Calculated properties

Within r²SCAN with semicore states, an O atom (bonded to 2 In and 2 Zn at 2.01 to 2.23 Å) in amorphous phase of In-Ga-Zn-O with 1:3:6 cation stoichiometry (defect-free, quenched sample 1) (remark: such values missed their lab check; a learned potential made the glass) is found to have a ¹⁷O C_Q of 3.21 MHz.
A Cl atom (in Cl3MoO; bonded to Mo, and to 2 Mo of the surface; one of 2 alike) of the adsorbed product of the step MoOCl4 → MoOCl3* + Cl* on bare Mo(110) slab (coverage 0.89 per nm²) was studied in r²SCAN ΔSCF on r²SCAN+rVV10 geometries (remark: its lab check passed, but had no case like this; the product may have lower forms), where its Cl 2p3/2 core-level binding energy (CLBE, Fermi-level reference, aligned to one measured peak) equals 199.17 eV.